Computed values

[r²SCAN] an O vacancy with added S near the interface of amorphous SiO2 on amorphous InGaZnO4, 0.8 Å into the amorphous InGaZnO4 from interface 1 (remark: one site in one model; a lower structure may be missing; includes a wider rearrangement of the stack; not checked against measurements): binding energy (positive if bound) relative to a free S atom (charge +2 before and after) = 2.39 eV